First-principles data

| crystal | symmetry | functional | plasma energy of the free electrons [eV] |
|---|---|---|---|
| rhombohedral MnGe$_2$Te$_4$ | R$\bar{3}$m | r2SCAN, from the optical spectrum | 1.80 |